Simulation summary

According to r2SCAN+rVV10, a C atom (bonded to 2 O and C) of intact adsorbed EtCOOH on pristine p(2×2)-reconstructed Ge(100) with buckled dimers (coverage = 0.78/nm2) has a minimum C–O bond length of 1.24 Å, a largest bonded C–O distance of 1.30 Å, a d_C-C of 1.49 Å and a z coordinate relative to the highest non-hydrogen atom of the slab without adsorbate of 2.2 Å.